Simulation summary

When tetragonal Mn2TiO6 in P4_2/mnm is calculated with DFT-r2SCAN, the altermagnetic (AM) stabilisation energy ΔE = min(E_non-AM) − min(EAM) is -8.9 meV per magnetic atom. We ran r²SCAN+U on tetragonal MnMoO4 in I4_1md and found that its altermagnetic (AM) stabilisation energy ΔE = min(E_non-AM) − min(EAM) is -98.8 meV per magnetic atom. When monoclinic Cs4Pb2CoMnF12 in C2 is calculated with DFT-r2SCAN, the altermagnetic (AM) stabilisation energy ΔE = min(E_non-AM) − min(EAM) is 1.3 meV per magnetic atom, the avg. altermagnetic splitting ΔE_avg is 0.014 eV and the max. AM spin splitting is 0.25 eV. When orthorhombic GdScO3 in Pnma is calculated with DFT-r2SCAN, the altermagnetic (AM) stabilisation energy ΔE = min(E_non-AM) − min(EAM) is -0.5 meV per magnetic atom. We ran r²SCAN+U+rVV10 on FeBr2 in Pnma and found that its altermagnetic (AM) stabilisation energy ΔE = min(E_non-AM) − min(EAM) is 2.2 meV per magnetic atom. When rhombohedral NiMoO3 in R3c is calculated with r²SCAN+U, the altermagnetic (AM) stabilisation energy ΔE = min(E_non-AM) − min(EAM) is -5.8 meV per magnetic atom. When monoclinic LiCrO2 in C2/c is calculated with r²SCAN+U, the altermagnetic (AM) stabilisation energy ΔE = min(E_non-AM) − min(EAM) is -9.2 meV per magnetic atom. We ran DFT-r2SCAN on tetragonal Co2NiGa4 in I4/mmm and found that its altermagnetic (AM) stabilisation energy ΔE = min(E_non-AM) − min(EAM) is -21.8 meV per magnetic atom. We ran DFT-r2SCAN on MnFeIn2O6 in Pc and found that its altermagnetic (AM) stabilisation energy ΔE = min(E_non-AM) − min(EAM) is -4.8 meV per magnetic atom. We ran r²SCAN+U on monoclinic Fe2TiO5 in C2/c and found that its altermagnetic (AM) stabilisation energy ΔE = min(E_non-AM) − min(EAM) is -18.4 meV per magnetic atom. We ran r²SCAN+U on CsAgCoF6 in P-1 and found that its altermagnetic (AM) stabilisation energy ΔE = min(E_non-AM) − min(EAM) is -12.9 meV per magnetic atom. When Ca2HfRuO6 in Cc is calculated with DFT-r2SCAN, the altermagnetic (AM) stabilisation energy ΔE = min(E_non-AM) − min(EAM) is -47.4 meV per magnetic atom.